Simulation summary

α-cobalt [P6_3/mmc, hexagonal] / DFT (PBE) / average DOS within approximately ±0.4 eV of the Fermi level 0.897 states/eV per atom / spin polarization near E_F -59.44 % / maximum local spin moment 1.620 μ_B; vs experimental value: ordered moment = 1.72 μB (for Co, 0 K, neutron diffraction)
W2PtCuAl8 [P4/mmm, tetragonal] / PW91 / average DOS within approximately ±0.4 eV of the Fermi level 0.175 states/eV per atom
BaNb3O6 [R3m], Ta substituting for Nb, 1 in 9 / r2SCAN meta-GGA / average DOS within approximately ±0.4 eV of the Fermi level 0.362 states/eV per atom
NbWS4 [P-6m2, hexagonal], neutral interstitial W, 24-atom cell / PBE+D3(BJ) (remark: doubtful) / average DOS within approximately ±0.4 eV of the Fermi level 0.356 states/eV per atom
Ge7C [P3m1, trigonal] / GFN1-xTB (tight binding) / average DOS within approximately ±0.4 eV of the Fermi level 0.168 states/eV per atom
Te5Se3 [Pm-3m, cubic] / DFT-LDA / average DOS within approximately ±0.4 eV of the Fermi level 0.555 states/eV per atom
Ge2SiC [P-4m2, tetragonal], P-for-Ge substitution, 1 in 16 / r2SCAN meta-GGA / average DOS within approximately ±0.4 eV of the Fermi level 0.108 states/eV per atom
TaNbC2 [P-6m2, hexagonal] / DFT (PBE) / average DOS within approximately ±0.4 eV of the Fermi level 0.408 states/eV per atom
Nb4SeSTe6, 2D sheet / r2SCAN meta-GGA / average DOS within approximately ±0.4 eV of the Fermi level 0.632 states/eV per atom
Nb4CN3 [Pm-3m] / WC / average DOS within approximately ±0.4 eV of the Fermi level 0.464 states/eV per atom
D022 TiAl3 [I4/mmm] / RPBE / average DOS within approximately ±0.4 eV of the Fermi level 0.442 states/eV per atom
Heusler LuCu2In / DFT (PBEsol) / average DOS within approximately ±0.4 eV of the Fermi level 0.336 states/eV per atom / direction-averaged ω_p 5.280 eV / product of resistivity and electron mean free path, averaged over directions 13.16 10⁻¹⁶ Ω m²